| Formula | Space group | Case | Functional | Remark | Result |
|---|---|---|---|---|---|
| YHf2Zr3N6 | P-1 | - | r²SCAN | - | density of states within about 0.4 eV of the Fermi level 0.294 states/eV per atom |
| ordered Cs0.25K0.25Rb0.5CaAs | I4mm | - | r²SCAN-L | - | onset of strong absorption (10 per μm) 2.395 eV; reflectance at 589 nm 26.49 %; refractive index at 589 nm 3.106; extinction coefficient at 589 nm 0.203; refractive index at 193 nm 1.094; extinction coefficient at 193 nm 1.176 |
| (100) monoclinic NiTi surface | - | 8.4 Å thick film | LDA | - | work function 3.4 eV |
| PtIn6 | P4/mmm | Fe(Pt), 1/4 substitution | HSE06 | - | substitution energy 2.1 eV |
| (100) MgAg8In2 surface | C2/m | 7.2 Å thick film | vdW-DF-C09 | doubtful: it includes the strain energy of another functional's geometry | surface energy 1.2 J/m2 |
| MgSnO2 | Pmm2 | two-dimensional (2D) nanosheet, 2-layer-thick film | HISS | doubtful | electron affinity 1.8 eV |
| Fe4Pd4Ni5 | - | slab model of the (100) surface, film thickness ~9 Å, plane indexed on the ordered lattice, Co replacing the outermost Fe atoms | r²SCAN | - | work function 4.6 eV |
| Ta2Mo3 | R-3m | neutral Ta-on-Mo antisite (next to 4 Mo and 4 Ta), 35-atom cell | r²SCAN | - | density of states within about 0.4 eV of the Fermi level 0.500 states/eV per atom |
| Ba2SnBi2 | P4/mbm | neutral H(i), cell size N_atoms = 30 | rev-vdW-DF2 | - | density of states within about 0.4 eV of the Fermi level 0.459 states/eV per atom |
| (10-11) WPd4 surface | R-3m | 9.5 Å thick film | r²SCAN | - | mean distance to the nearest neighbour 2.675 Å; distance between the film's outermost nuclei 9.010 Å; shortest distance between two atoms 2.610 Å |
| ordered CaBiO2I0.25Br0.75 | Cm | - | optB88-vdW | doubtful: it includes the strain energy of another functional's geometry | energy of formation -2.3 eV/atom |
| Cu5NiSe8 | F-43m | - | r²SCAN | - | energy of formation -0.1 eV/atom |
| Ca4H3F5 | P-43m | - | GGA-PBEsol | - | energy of formation -2.7 eV/atom |
| Nb3WMn8 | P3m1 | - | GGA-PBEsol | - | density of states within about 0.4 eV of the Fermi level 1.420 states/eV per atom |
| Sc3MnS6 | R3 | Y substituting for Sc (site 1 of 3), 1 in 9 | HSE06 | - | density of states within about 0.4 eV of the Fermi level 0.237 states/eV per atom; spin polarisation near the Fermi level 99.19 %; net spin moment of the cell 12 μB; largest spin moment on one atom 4.268 μB |
| TaWS4 | P-6m2 | - | optB88-vdW | - | density of states within about 0.4 eV of the Fermi level 0.359 states/eV per atom |
| HfZrTiS2Se4 | P-1 | - | r²SCAN+D3(BJ) | - | mean distance from Zr to its 6 nearest neighbours 2.616 Å |
| Sb6SSe3Te5 | P1 | neutral V(Se) (site 2 of 3), cell size N_atoms = 30 | HSEsol | - | theoretical widest gap near the Fermi level 0.578 eV; theoretical gap between filled and empty levels 0.578 eV |
| (100) Cs2CdGeTe4 surface | I-42m | 18.0 Å thick film | r²SCAN+D3(BJ) | - | ionization energy 5.3 eV |
| MoAlN2 | P3m1 | - | MS-B86bl | - | density of states within about 0.4 eV of the Fermi level 0.622 states/eV per atom |
| Hf2NbSiC4 | Pmc21 | - | SCAN | - | density of states within about 0.4 eV of the Fermi level 0.323 states/eV per atom |
| Ba3SrTa2O9 | P-3m1 | C substituting for O (6-fold site), 11.1% C | HSE06 | doubtful: differences from other cells or methods may come from unequal k-meshes, smearings or other settings | largest spin moment on one atom 1.247 μB |
| Nb3MoRu2 | Cmmm | - | PET-OMat-S (machine-learned potential) | - | shear modulus (Hill average) 83.33 GPa; Young's modulus (Hill average) 222.3 GPa; Poisson's ratio (Hill average) 0.334; longitudinal speed of sound in a polycrystal 5.851 km/s; transverse speed of sound in a polycrystal 2.921 km/s; elastic Debye temperature 384.4 K |
| LaAl2Sn2 | Fmmm | - | HSE12s+SOC | - | theoretical band gap 0.0 eV |